Computed values

Task: estimate the r2SCAN result for S_Ge in zinc-blende GeSi in No. 216 (ordered structure, neutral charge state) (remark: rough, as its electronic state depends on the k-points).
Answer: distance of the sulfur atom from its nominal lattice position 0.02 Å